compound	space group	case	method	energy separation from the CBM up to the lowest empty d state in one-shot GW on r2SCAN [eV]
MnGe2O6	P4_2/mnm, No. 136	start: r²SCAN	spin-polarised G0W0 from r²SCAN	0.00
α-NiS	P6_3/mmc, No. 194	start: r²SCAN	spin-polarised G0W0 from r²SCAN	0.00